Simulation summary

a-InGaZnO₄ model prepared by cooling at 3 K/ps, O atom (bonded to 1 In and 2 Ga; 3.15 Å from the defect) at an O vacancy holding one H (charge +1; as H on metal; the missing O was bonded to 3 In; nearest metals In at 1.9 Å, In at 2.2 Å, In at 2.3 Å, Ga at 2.9 Å and Ga at 3.5 Å) / LAK on r2SCAN geometries (remark: such values missed their lab check; a learned potential made the glass) / quadrupole coupling C_Q of ¹⁷O: 2.34 MHz
pristine ruthenium (0001) substrate, O atom (in C4O4W; bonded to C; one of 2 alike) of the adsorbed product of the step W(CO)5* → W(CO)4* + CO* (earlier: W(CO)6 dissociates at its bond to CO), adsorption density 0.99 nm⁻² / RPBE ΔSCF on r2SCAN+rVV10 geometries (remark: its lab check passed, but had no case like this; the product may have lower forms; a charge-transfer final state, so the main line may lie higher) / core-level O 1s binding energy (from the Fermi level, calibrated to one measured line): 532.13 eV
ordered Hf₀.₅Zr₀.₅O₂ (P1̄), As_O center, ordered alloy, Wyckoff position 2i with 1 Hf, 2 Zr and 1 O neighbors at an average distance of 2.20 Å / DD-RSH-CAM (remark: a further charge may be stable; this method missed its lab check) / highest stable charge: 5 e / lowest stable charge: -1 e
non-crystalline In-Zn oxide of metal composition In:Zn = 1:3, O atom (bonded to 1 In and 2 Zn; to 1 In and 3 Zn without the defect; 3.04 Å from the defect) at an O vacancy holding two H (charge 0; as two H on metals; the missing O was bonded to 3 In and 1 Zn; nearest metals In at 2.1 Å, Zn at 2.1 Å, In at 2.2 Å, In at 2.6 Å and Zn at 2.9 Å) / LAK on r2SCAN geometries (remark: such values missed their lab check; a learned potential made the glass) / quadrupole coupling C_Q of ¹⁷O: 4.68 MHz
silanol-terminated SiO₂ (α-cristobalite, (101) face) with 4.9 single ≡Si–OH sites per nm², O atom (in C8H21HfN2O2; bonded to C and Hf) of the adsorbed product of the step O-Hf(NEtMe)3* + glycol → O-Hf(NEtMe)2(OCH2CH2OH)* + HNEtMe (earlier: Hf(NEtMe)4 binds at O-H and loses NEtMe as HNEtMe), adsorption density 0.61 nm⁻² / r2SCAN+rVV10 (remark: the product may have lower forms) / bond length O-C: 1.39 Å / bond length O-Hf: 1.94 Å / height above the adsorbate-free surface's top heavy atom: 2.5 Å
10-cation-layer free-standing (112̄0) slab of hexagonal wurtzite ZnO (P63mc), H₂O coverage of 3 per 29 Å² on each side / r2SCAN+rVV10 (remark: not checked against measurements) / energy relative to the bulk wurtzite (P63mc) phase and free H2O at 0 K: -99.6 meV per cation
acetylacetone (enol) adsorbed on amorphous Al2O3 with 7.2 OH per nm², coverage 0.90 per nm², intact / RPA@PBEsol//r2SCAN+rVV10 (remark: not checked against measurements; one small patch, and a learned potential made the glass; the surface is metastable, as it has a lower form) / adsorption energy (negative if bound): -1.11 eV
wurtzite InN, P_In center, using elemental reference phases for the atomic chemical potentials / rev-vdW-DF2 with HSE06 band edges (remark: an unsure finite-size correction; not checked against measurements) / formation energy with Fermi level in mid gap: -2.90 eV / most stable charge with Fermi level in mid gap: 2 e
Ru₂Si (Pnma), Siᵢ center / RPBE (remark: not checked against measurements) / effective formation energy (stoichiometric crystal at 300 °C): 2.81 eV
SiF₂(CH₃)₂/W(110) / detailed balance with unit sticking on rev-vdW-DF2 (remark: this method missed its lab check on binding energies) / log10 of the desorption rate constant in s⁻¹ (200 °C): 11.9 / log10 of the desorption rate constant in s⁻¹ (300 °C): 12.6 / log10 of the desorption rate constant in s⁻¹ (400 °C): 13.0
second intermediate in the aqueous cleavage of the Si-O bond of Si(CH3)(OH)2-OH (a cluster model of a low-k organosilicate) by H3PO4, 3 further explicit waters, etchant at 1 mol/L, associative path; at this point: adduct / B3LYP-D4/C-PCM / Si-O distance (bond to the leaving group): 2.021 Å
a free-standing (100) film of 6 cation layers cut from β (C2/m) Ga2O3, indexed on a 12.2 × 3.0 × 5.8 Å cell, 2×1 cell, bare / r2SCAN+rVV10 (remark: not checked against measurements) / mean bond length in cation layer 1 (counted from the surface, mean of both faces): 1.920 Å / mean bond length in cation layer 2 (counted from the surface, mean of both faces): 1.928 Å / mean bond length in cation layer 3 (counted from the surface, mean of both faces): 1.931 Å
beta-Si₃N₄ (P6₃/m), (B_Si + O_N) complex, charge -1, spin 1/2, on the N site with 3 Si at a mean 1.74 Å, about C1 symmetry, nucleus: Si with 4 N at 1.70 to 1.76 Å, 3.1 Å from the atom with the most spin / DD-PBE0 on HSE06 geometries (remark: this charge is never the stable one; the isotropic part lacks core polarization) / isotropic ²⁹Si hyperfine coupling a: -132 MHz / axial ²⁹Si hyperfine coupling b (A∥ = a + 2b): -5.67 MHz
non-crystalline In-Ga oxide of metal composition In:Ga = 2:1, Ga atom (bonded to 5 O; 2.57 Å from the defect) at interstitial H (charge -1; as H on metal; nearest metals In at 1.9 Å, In at 1.9 Å, Ga at 2.5 Å, Ga at 2.6 Å and In at 3.2 Å) / HSE06 on r2SCAN geometries (remark: such values missed their lab check; a learned potential made the glass; usually not the lowest form at this charge; includes a lasting rearrangement of the glass) / quadrupole coupling C_Q of ⁷¹Ga: -12.9 MHz
ZnSe (F4̄3m), Hg on Zn's site at the intrinsic stacking fault on (111), in the q = 0 charge state / HSE06 on r2SCAN geometries (remark: not checked against measurements) / segregation energy (on the site nearest the fault plane, negative if bound): -0.007 eV
dissociation of adsorbed W(CH₃NCH₂) into adsorbed W and adsorbed CH₃NCH₂ on the Si-terminated (112) surface of tetragonal WSi₂ / rev-vdW-DF2 (remark: this method missed its lab check; an earlier saddle may be higher) / activation barrier from the adsorbed reactant: 1.49 eV
C11b MoSi₂ / rev-vdW-DF2 / formation energy: -0.45 eV per atom [measured: formation enthalpy = -31.48 kcal/mol (298 K)]
HfO₂/SiO₂/Si(001), Si atom (bonded to 4 Si at 2.36 to 2.38 Å; 5.4 Å from the defect's centre; 1.7 Å into the Si from the Si/SiO2 interface at the channel's upper face) at interstitial H (charge -1; 0.9 Å into the amorphous SiO2 from the Si/SiO2 interface at the channel's upper face) in a stack / HSE06 ΔSCF (remark: atoms' shifts narrowly missed their lab check; one small model of the interface; the frozen core made Si's shifts 12% too large in test molecules) / core-level Si 2p binding-energy shift (relative to the same atom without the defect): -0.34 eV
a-HfO₂ with an OH site density of 6.7 sites/nm², dichlorobis(cyclopentadienyl)hafnium adsorbed on a full inhibitor layer of acetic acid (bound by AcOH + OH* → C2H3O2* + H2O; 6.7 per nm²), surface cell area 1.19 nm² / transition-state theory on HSE06-D3(BJ)//r2SCAN+rVV10 (remark: not checked against measurements; one patch of a glass that a learned potential made; with estimated vibrations) / Arrhenius activation energy of molecular desorption (250 °C): 0.87 eV / log10 of the rate constant of molecular desorption in s⁻¹ (150 °C): 7.3 / log10 of the rate constant of molecular desorption in s⁻¹ (250 °C): 9.3 / log10 of the rate constant of molecular desorption in s⁻¹ (350 °C): 10.6
interstitial H near the a-Al₂O₃/a-InGaZnO₄ interface, within amorphous InGaZnO₄, 0.4 Å off interface 2, attached to 1 O in charge state q = +1, to 1 In in charge state q = -1, electron chemical potential at the VBM of a-InGaZnO₄, H₂ molecules as reference / r²SCAN (remark: one site in one model; its depth differs with its charge; not checked against measurements) / formation energy (charge -1): 2.74 eV
amorphous In-Zn oxide (In:Zn = 1:1), O atom (bonded to 4 In; 2.97 Å from the defect) at an O vacancy holding one H (charge +1; as H on metal; the missing O was bonded to 2 In and 1 Zn; nearest metals Zn at 1.9 Å, In at 1.9 Å, In at 2.1 Å, Zn at 3.4 Å and Zn at 3.5 Å) / HSE06 on r2SCAN geometries (remark: such values missed their lab check; a learned potential made the glass) / quadrupole coupling C_Q of ¹⁷O: 0.73 MHz
non-crystalline In-Zn oxide of metal composition In:Zn = 2:1, In atom (bonded to 5 O; 3.74 Å from the defect) at an O vacancy holding two H (charge 0; as two H on metals; the missing O was bonded to 2 In and 2 Zn; nearest metals In at 2.1 Å, Zn at 2.2 Å, Zn at 2.3 Å, In at 2.3 Å and Zn at 3.3 Å) / r²SCAN (remark: not checked against measurements; a learned potential made the glass; with the core hole its sign may differ) / initial-state In 1s binding-energy shift (relative to its element's mean in the defect-free film): -0.55 eV / initial-state In 1s binding-energy shift (relative to the same atom without the defect): -0.04 eV
periclase (MgO), P_O center, ground-state structure at each charge state q / HSE06 (remark: not checked against measurements) / change in formation energy at a hydrostatic volume change of -1.5% (charge -1, Fermi level at the valence band top): 392 meV / change in formation energy at a hydrostatic volume change of +1.5% (charge -1, Fermi level at the valence band top): -383 meV / change in formation energy at -2% biaxial strain in the (001) plane in the most favourable orientation (charge -1, Fermi level at the valence band top): 694 meV / change in formation energy at +2% biaxial strain in the (001) plane in the most favourable orientation (charge -1, Fermi level at the valence band top): -692 meV / change in formation energy at -1% strain under uniaxial stress along [110] in the most favourable orientation (charge -1, Fermi level at the valence band top): 136 meV / change in formation energy at +1% strain under uniaxial stress along [110] in the most favourable orientation (charge -1, Fermi level at the valence band top): -212 meV
Si-Si oxidation in the SiH₂(OH)-SiH₂F silicon cluster model by H₂O₂(aq), microsolvated by 3 additional H2O, c(etchant) = 1 mol/L, oxidation in multiple steps / DLPNO-CCSD(T)/CBS//B3LYP-D4 plus ωB97M-V/SMD solvation (remark: this method missed its lab check; the change with temperature is unreliable) / log10 of the Eyring rate per bond in s⁻¹ (80 °C, 1 mol/L of etchant): 0.6